{"formula": "wurtzite GaN", "sg": "P63mc", "case": "Cd on Ga's site next to a vacancy of Ga, net spin 2 μB at charge 0 and 3 μB at charge -1, in a metastable form at charge 0", "xc": "DD-r2SCAN", "remark": "the same atoms are lower as another defect; may be a broken-symmetry spin state; the spin is unsure", "trap level Et − Ev (0/-1) [eV]": 1.36, "trap depth Ec − Et (0/-1) [eV]": 2.33}
{"formula": "baddeleyite (zirconia)", "case": "Tc-for-Zr substitution, total magnetization (μB): 2 for q = -1, 1 for q = -2", "xc": "HISS", "remark": "the spin is unsure; this method missed its lab check", "trap level Et − Ev (-1/-2) [eV]": 5.42, "trap depth Ec − Et (-1/-2) [eV]": 0.71}